{"formula": "rhombohedral Ga7NP6", "sg": "R3m, no. 160", "xc": "PBEsol", "formation energy from the elements [eV atom⁻¹]": -0.32}
{"formula": "tetragonal WCu6Sn", "sg": "P4/mmm, no. 123", "xc": "HSE06", "remark": "doubtful: it includes the strain energy of another functional's geometry", "formation energy from the elements [eV atom⁻¹]": 0.27}
{"formula": "trigonal WMo2S5Te", "sg": "P3m1, no. 156", "xc": "r2SCAN+D3(BJ)", "formation energy from the elements [eV atom⁻¹]": -0.87}
{"formula": "RhAsSe", "sg": "P213", "xc": "TM", "formation energy from the elements [eV atom⁻¹]": -0.59}
{"formula": "cubic CuIrGa2", "sg": "Fm-3m, no. 225", "xc": "optB88-vdW", "remark": "doubtful: it includes the strain energy of another functional's geometry", "formation energy from the elements [eV atom⁻¹]": -0.08}
{"formula": "monoclinic CuAgSn2N2O2", "sg": "Pm, no. 6", "xc": "PBEsol", "formation energy from the elements [eV atom⁻¹]": -0.30}
{"formula": "MgPbAsP", "sg": "I212121", "xc": "PET-OMat-S (machine-learned potential)", "formation energy from the elements [eV atom⁻¹]": -0.12}
{"formula": "monoclinic Mg2B3", "sg": "C2/m, no. 12", "xc": "MS1", "formation energy from the elements [eV atom⁻¹]": 0.53}
{"formula": "trigonal Ta3NbTi2C6", "sg": "P3m1, no. 156", "xc": "TPSS", "formation energy from the elements [eV atom⁻¹]": -0.82}
{"formula": "monoclinic Fe3Pt6Mn2Ni", "sg": "C2/m, no. 12", "xc": "MACE-MPA-0 (machine-learned potential)", "remark": "not the ground state", "formation energy from the elements [eV atom⁻¹]": -0.27}
{"formula": "tetragonal ScRuCo2C", "sg": "P4/mmm, no. 123", "xc": "r2SCAN", "formation energy from the elements [eV atom⁻¹]": -0.28}
{"formula": "orthorhombic Ca3GeF2", "sg": "Cmcm, no. 63", "xc": "LDA", "formation energy from the elements [eV atom⁻¹]": -2.35}
{"formula": "CdAg", "sg": "I41/amd", "lab value": "CdAg (Pm-3m): formation enthalpy = -10.9 kJ/mol (298 K)", "xc": "MACE-MPA-0 (machine-learned potential)", "formation energy from the elements [eV atom⁻¹]": -0.07}
{"formula": "rhombohedral Ga4AlAsP4", "sg": "R3m, no. 160", "xc": "PBEsol", "formation energy from the elements [eV atom⁻¹]": -0.42}
{"formula": "rhombohedral SrCaAsBr", "sg": "R3m, no. 160", "xc": "SCAN", "remark": "doubtful: it includes the strain energy of another functional's geometry", "formation energy from the elements [eV atom⁻¹]": -1.83}
{"formula": "Ba2In2O5", "sg": "P4/mmm", "xc": "MACE-MPA-0 (machine-learned potential)", "formation energy from the elements [eV atom⁻¹]": -2.14}
{"formula": "tetragonal KBSiS4", "sg": "I-4, no. 82", "xc": "LDA", "remark": "doubtful: it includes the strain energy of another functional's geometry", "formation energy from the elements [eV atom⁻¹]": -0.78}
{"formula": "BiSb3Nb4O16", "sg": "P1", "xc": "HSE06", "remark": "doubtful: the cell isn't fully relaxed", "formation energy from the elements [eV atom⁻¹]": -2.12}
{"formula": "La3Ni2Au", "sg": "P4/mmm", "xc": "PBEsol", "formation energy from the elements [eV atom⁻¹]": -0.36}
{"formula": "orthorhombic Sc2Ni2Ge", "sg": "Immm, no. 71", "xc": "r2SCAN", "formation energy from the elements [eV atom⁻¹]": -0.68}
{"formula": "tetragonal TaNi", "sg": "P4/nmm, no. 129", "xc": "HSE06", "formation energy from the elements [eV atom⁻¹]": -0.26}
{"formula": "trigonal Ba2MgO3", "sg": "P-3m1, no. 164", "xc": "PBEsol+D3(BJ)", "formation energy from the elements [eV atom⁻¹]": -2.66}
{"formula": "NbPd2", "sg": "I4/mmm", "xc": "r2SCAN+SOC", "formation energy from the elements [eV atom⁻¹]": -0.39}
{"formula": "tetragonal Y2ScInN4", "sg": "P4mm, no. 99", "xc": "PET-MAD-S 1.6 (machine-learned potential)", "formation energy from the elements [eV atom⁻¹]": -1.51}
{"formula": "TiMo2Cu", "sg": "F-43m", "xc": "LDA", "formation energy from the elements [eV atom⁻¹]": 0.05}
{"formula": "BaPbO3", "sg": "R-3", "xc": "LDA", "formation energy from the elements [eV atom⁻¹]": -2.01}
{"formula": "monoclinic Ba2N2Te", "sg": "C2/m, no. 12", "xc": "HSE06", "formation energy from the elements [eV atom⁻¹]": -0.98}
{"formula": "tetragonal CdZnGeSe4", "sg": "I-4, no. 82", "xc": "rSCAN", "remark": "doubtful: it includes the strain energy of another functional's geometry", "formation energy from the elements [eV atom⁻¹]": -0.56}
{"formula": "orthorhombic Ca4SeS2Te", "sg": "Pmmm, no. 47", "xc": "HSE06", "formation energy from the elements [eV atom⁻¹]": -2.11}
{"formula": "tetragonal BaTa2O6", "sg": "P4/mmm, no. 123", "xc": "LDA", "formation energy from the elements [eV atom⁻¹]": -3.32}
{"formula": "monoclinic Be2CdSe3", "sg": "Cc, no. 9", "xc": "rSCAN", "remark": "doubtful: it includes the strain energy of another functional's geometry", "formation energy from the elements [eV atom⁻¹]": -0.84}
{"formula": "tetragonal Ge2N2S", "sg": "I4/mmm, no. 139", "xc": "r2SCAN", "formation energy from the elements [eV atom⁻¹]": 0.26}